r²SCAN predicts that Ti₃RuCu₂ (space group #123) has a density of states within about 0.4 eV of the Fermi level of 0.754 states/eV per atom, a spin polarisation near the Fermi level of 0.08 % and a largest spin moment on one atom of 0.863 μB.
rMS-RPBEl predicts that Hf₃Si₂ (space group #127) has a density of states within about 0.4 eV of the Fermi level of 0.655 states/eV per atom.
HSE06 predicts that an Al dopant on a Co site in orthorhombic CoSe₂ (space group #58) (1 in 8) (remark: doubtful: the cell isn't fully relaxed) has a density of states within about 0.4 eV of the Fermi level of 0.477 states/eV per atom.
BEEF-vdW gives Ti2GaC (space group R-3m) a density of states within about 0.4 eV of the Fermi level of 0.418 states/eV per atom.
PBEsol gives a Li dopant on an Ag site in ScPd₂Ag (space group #123) (1 in 8) a density of states within about 0.4 eV of the Fermi level of 0.450 states/eV per atom.
revTPSS gives Sc substituting for Ti (next to 1 Ge, 6 Ni and 4 Si) in Ti4Ni4GeSi3 (space group Pm) (12.5% Sc) a density of states within about 0.4 eV of the Fermi level of 0.576 states/eV per atom.
rVV10 gives N substituting for C (next to 1 C) in YC2 (space group C2/m) (1 in 16) a density of states within about 0.4 eV of the Fermi level of 0.149 states/eV per atom.
r2SCAN+SOC gives Ca₂Ir₃AuGe₄ (space group #115) a density of states within about 0.4 eV of the Fermi level of 0.524 states/eV per atom.